wurtzite GaN in P63mc, hexagonal, Ge_Ga-Zn_Ga complex, lowest-energy configuration for each charge state; HSE06 (remark: not checked against measurements); relaxation volume (charge 0) 0.4 Å³; slope of the formation energy with tensile biaxial strain in the (001) plane (charge 0) -10 meV/%; slope of the formation energy with tensile strain under uniaxial stress along [100] (charge 0, minimum over orientations) -8 meV/%; slope of the formation energy with tensile strain under uniaxial stress along [100] (charge 0, maximum over orientations) -1 meV/%
4H-SiC, Mg_Si-C_i complex, lowest-energy configuration for each charge state; r²SCAN (remark: not checked against measurements); relaxation volume (charge 0) 17.5 Å³; slope of the formation energy with tensile biaxial strain in the (001) plane (charge 0) -455 meV/%; slope of the formation energy with tensile strain under uniaxial stress along [100] (charge 0, minimum over orientations) -292 meV/%; slope of the formation energy with tensile strain under uniaxial stress along [100] (charge 0, maximum over orientations) -115 meV/%